Zr2Ta2C3 in R-3m, no spin / r2SCAN meta-GGA / volume 13.4 Å³ per atom
ordered Ge0.5Si0.5O2 in P2/c / G0W0 with spin-orbit coupling / calculated band gap 6.48 eV
Co3NiAlSi3 in P1, (2-10) surface, no spin / r2SCAN meta-GGA / surface energy 2.36 J/m²
(100) Y2SbTe2 surface in Ibam / r2SCAN meta-GGA / work function 4.65 eV
Mn7FeCo16Si8 in Fm-3m / r2SCAN meta-GGA / formation energy -0.49 eV per atom
Fe8Al in R-3 / r2SCAN meta-GGA / bulk modulus 164 GPa
MgZnGa2AlAs3S2 in R3m / HSE06 hybrid DFT / calculated least direct gap 1.47 eV / density 4.03 g/cm³ / energy above competing phases 43 meV/atom
C5H4 in I-42m / the RPA on formation and cohesion (on r²SCAN's orbitals) / formation energy by the RPA -0.09 eV per atom / cohesive energy by the RPA 5.07 eV per atom
YZrIrO6 in P21/c, no spin / r2SCAN meta-GGA / formation energy -2.57 eV per atom
GeO2 in I4_1/amd / r2SCAN meta-GGA / density 5.60 g/cm³ / energy above competing phases 83 meV/atom / cohesive energy 4.92 eV/atom; vs lab value: GeO2 (phase not stated): density = 4.228 g/cm³ (given as specific gravity); GeO2 (tetragonal, P42/mnm): cohesive energy = 4.9919 eV per atom (0 K)
BaSrTi2O6 in P4/mmm / B3LYP / formation energy -3.39 eV per atom
AgMnSbO4F2 in P-1 / r²SCAN+U+rVV10 / calculated least direct gap 0.93 eV
NiSc2O4 in P4122 / r²SCAN+U / volume 11.7 Å³ per atom
Y2TiFe6Os3B6 in R-3m / r2SCAN meta-GGA / magnetic moment 0.00 μB per atom
Hf3Sn in Pm-3m / r2SCAN meta-GGA / shear modulus 58 GPa / Young's modulus 149 GPa
BaSrCrRuO6 in P6_3mc / r2SCAN meta-GGA / shear modulus 65 GPa / Young's modulus 165 GPa
K3(TeO3)I in P3 / r2SCAN meta-GGA / bulk modulus 9 GPa
Cs2SrCdI6 in P2_1/c / r²SCAN+rVV10 / bulk modulus 16 GPa
Ti2VCoZnSi in P4/nmm / r2SCAN meta-GGA (remark: the magnetic order is undecided) / magnetic moment 0.25 μB per atom
ordered In0.5Ga0.5N in Pna2_1 / r2SCAN meta-GGA / shear modulus 80 GPa / Young's modulus 208 GPa
Li9ZnFe10Se12S8 in I-4 / r²SCAN+rVV10 / magnetic moment 0.02 μB per atom
Ga3WN5 in Cmc2_1 / r2SCAN meta-GGA / formation energy -0.49 eV per atom
chalcopyrite-type ZnSnSb2 / r²SCAN+rVV10 / formation energy -0.08 eV per atom
AgFe4F14 in P2_1/c / HSE06 hybrid DFT / largest atomic moment 4.13 μB / magnetisation 0.00 T / lead of parallel spins over the best other order -88 meV per magnetic atom